r²SCAN run on 4H-SiC (P63mc), O on C's site next to O on C's site, 4H polytype, charge 0, C1 symmetry, local vibrational mode: the highest of 2, mainly a stretch of Si-O (remark: may lie within the host's longitudinal optical band) finished: fraction of the mode's kinetic energy on a nearby C atom = 0.56, proportion of the vibrational mode's kinetic energy carried by the defect O with the smaller separation from its closest Si = 0.28, kinetic energy fraction of the mode localized on a Si neighbor at 1.67 Å from the defect O = 0.05, angle between the c axis and the displacement of the defect O atom with the shorter nearest-Si distance = 82 deg
r²SCAN run on diamond cubic silicon, selenium–hydrogen defect pair (Se_Si–H_i), charge +1, C3v symmetry, local vibrational mode: the 2nd highest of 2, a bend or wag of H across its bond to Si, 2-fold degenerate finished: mode kinetic energy fraction on the defect H = 0.98
r²SCAN run on alpha-quartz silica (#154), carbon–vacancy defect pair (C_Si–V_Si), charge 0, C1 symmetry, local vibrational mode: the 2nd highest of 5, in a phonon gap (remark: may depend on the cell's size and k-points) finished: squared amplitude of the normalised mass-weighted eigenvector on one O atom at a distance of 1.38 Å from the defect C = 0.03, angle of the mode eigenvector to the crystallographic c axis at the defect's carbon atom = 67 deg
r²SCAN run on beta-silicon nitride (#176), carbon–carbon defect pair (C_N–C_Si), charge +1, C1 symmetry, local vibrational mode: the 3rd highest of 4, in a phonon gap (remark: the structure may be metastable in r2SCAN; less sure, as it changed much in a smaller cell; may lie within the host's longitudinal optical band) finished: fractional contribution to the mode kinetic energy from the defect's carbon closest to nitrogen = 0.29, fractional contribution to the mode's kinetic energy from the larger contributor of 2 nitrogen atoms 1.54 Å from the defect's carbon = 0.23, fractional contribution to the mode's kinetic energy from the smaller contributor of 2 nitrogen atoms 1.54 Å from the defect's carbon = 0.12, squared amplitude of the normalised mass-weighted eigenvector on one N atom at a distance of 1.49 Å from the defect C = 0.05, mode kinetic energy fraction on the defect C closest to C = 0.03, squared amplitude of the normalised mass-weighted eigenvector on one N atom at a distance of 1.84 Å from the defect C = 0.03